tetragonal TlAuS2 (1 0 0) surface (P4/mbm) by DFT-r2SCAN -> surface energy 0.18 J/m2
trigonal InPa2S6 (11-20) surface (P-3) by r²SCAN+rVV10 -> surface energy 0.67 J/m2
tetragonal V6ZnIn (1 1 1) surface (P4/mmm) by DFT-r2SCAN -> surface energy 2.19 J/m2
δ-aluminium oxyhydroxide (0 1 0) surface (Pmn2_1) by r²SCAN+rVV10 -> surface energy 0.90 J/m2 [expt.: AlO(OH) (boehmite, Cmcm): mean surface energy 0.5 J/m²]
orthorhombic Cd3SeS2 (3 1 0) surface (Cmc2_1) by r²SCAN+rVV10 -> surface energy 0.49 J/m2
monoclinic CdZn2S3 (1 0 1) surface (Cc) by DFT-r2SCAN -> surface energy 0.51 J/m2
orthorhombic Nb4As3 (1 1 2) surface (Cmcm) by DFT-r2SCAN -> surface energy 1.67 J/m2
orthorhombic Mn6As2Te3 (0 0 1) surface (Cmme) by r²SCAN+rVV10 (remark: may be polar) -> surface energy 0.61 J/m2
ZrTiVMn3 (R3m), (10-17) surface by DFT-r2SCAN -> surface energy 2.19 J/m2
MnP-type IrSi (Pnma), (111) surface by DFT-r2SCAN -> surface energy 2.06 J/m2
hexagonal YFe3Co2 (11-21) surface (P6/mmm) by DFT-r2SCAN -> surface energy 2.01 J/m2
orthorhombic molybdenum trifluoride (1 1 0) surface (Cmcm) by r²SCAN+U -> surface energy 0.60 J/m2
rhombohedral Mg2FeRuO6 (10-14) surface (R3) by r²SCAN+U (remark: may be polar) -> surface energy 1.39 J/m2
orthorhombic Rb3Cu2O5 (0 0 1) surface (Cmcm) by DFT-r2SCAN -> surface energy 0.21 J/m2
Ni2BeSi (P21), (10-1) surface, no spin by DFT-r2SCAN -> surface energy 2.20 J/m2
orthorhombic Pb2ReTcO6 (0 1 1) surface (Imma) by DFT-r2SCAN -> surface energy 0.94 J/m2